Computed values

hafnium molybdenum nitride HfMoN2 (No. 187), (0001) biaxial strain, ε = +1% | DFT (PBEsol) (remark: without LO-TO splitting) | maximum zone-center phonon frequency (no LO-TO splitting): 545 1/cm
cesium iron nickel fluoride Cs2FeNiF6 (No. 160) | r2SCAN meta-GGA | magnetic moment: 0.20 μB/atom
bismuth ruthenium iron oxide Bi2RuFeO6 (No. 146), uniaxial strain ε = +3.6% along [0001] | PBE+U | density of states within about 0.2 eV of the Fermi energy: 0.445 states/eV per atom | spin polarisation in the vicinity of the Fermi level: -77.33 % | maximum site-projected spin moment: 4.076 μB
titanium vanadium oxide TiVO4 (No. 31), sheared by +6.75% between the [001] and [100] axes | PBE+U | magnetic moment: 0.17 μB/atom
Mg2Zn2S3Se (No. 38), (100) biaxial strain, ε = +2% | PET-OMat-S+D3(BJ) (machine-learned potential) | mean atomic volume: 22.2 Å³/atom
ordered AlSe0.5S0.5 (No. 187), -2.25% biaxial strain in (0001), no Poisson relaxation | HSE06 hybrid DFT | computed band gap: 1.89 eV
H2FeO2, 2D slab, in-plane strain: -1%, biaxial | DFT (PBEsol) | work function φ: 1.57 eV
brownmillerite Sr2In2O5 | DFT (PBEsol) | E_form: -2.20 eV/atom
yttrium scandium indium nitride Y2ScInN4 (No. 10), (010) biaxial strain, ε = -1% | MACE-MPA-0+D3(BJ) (machine-learned potential) | mean atomic volume: 12.9 Å³/atom
ordered Hf0.75Zr0.25O2 (No. 115), uniaxial strain ε = +1.5% along [100] | DFT (PBE) (remark: doubtful: the differences between the cells may be largely numerical noise or rounding) | harmonic average of the effective mass of holes over crystal directions: 1.259 m₀
niobium molybdenum selenide Nb3MoSe8 (No. 25), (010) biaxial strain, ε = -1.5% | DFT (PBE) (remark: doubtful: the k-mesh, or the interpolation on it, may be too coarse) | density of states within about 0.4 eV of the Fermi energy: 0.628 states/eV per atom
gallium vanadium sulfide GaVS4 (No. 65), P = 6 GPa | DFT (PBE) | density of states within about 0.2 eV of the Fermi energy: 0.376 states/eV per atom